Simulation summary

r²SCAN on r²SCAN+rVV10 geometries gives the reaction Si-O + HF → Si-F + H-O of one molecule with one Si-O bond in amorphous La2Si2O7 network (attack on Si with 4 O ligands, at one bond of length 1.61 Å selected for a low TS, leaving O attached to 1 Si and 2 La at 121° and 125° relative to the bond) (remark: barely checked against measurements; a learned potential made the glass; other bonds change too; probably about 0.2 eV too low, to judge by coupled cluster on molecules; the search is unsure in glasses with a metal; the attacked bond doesn't fully break) a transition-state energy (relative to the free gas and the empty glass) of -0.43 eV. HSE06-D3(BJ)//r²SCAN+rVV10 with a CCSD(T) cluster correction predicts that the etch step (*Si)2(*SiCl)SiCl + Cl(g) → (*Si)2SiCl2 + *SiCl• (Cl• breaking the Si-Si dimer bond; biaxially strained by -2%) on Si(100)(2×1)-Cl, one Cl atop each dimer atom (surface area of 1.14 nm² per cell) (remark: this method missed its lab check on barriers; a barrierless path may exist; semilocal DFT tends to lower or remove radicals' barriers; the saddle may be that of another motion; without the halogen atom's spin-orbit coupling) has a transition-state energy (relative to the separated reactants) of 0.04 eV.